Calculations on MgSO₄ (space group Cmcm) with LDA yield a theoretical band gap of 5.6 eV.
With LDA, we obtain for an isolated sheet of CrPtSe₄ (remark: doubtful) a density of states within about 0.4 eV of the Fermi level of 0.549 states/eV per atom and a spin polarisation near the Fermi level of 56.03 %.